Calculated properties

Compound & Symmetry & Functional & V/N [Å3/atom] \\
\hline
Pb$_2$BeSSe$_2$ & Imm2, no. 44 & PBEsol & 22.6 \\
TaNbRu$_3$ & Cmcm, no. 63 & r2SCAN & 15.6 \\
Pt$_2$CuAg$_5$ & I4/mmm, no. 139 & PBEsol & 15.5 \\
LiMoOsAl & F-43m, no. 216 & PBEsol & 13.6 \\